First-principles data

Compound; Symmetry; Functional; ΔHf [eV/atom]
Ti2NiH2; I4/mmm; PET-OMat-S (machine-learned potential); -0.43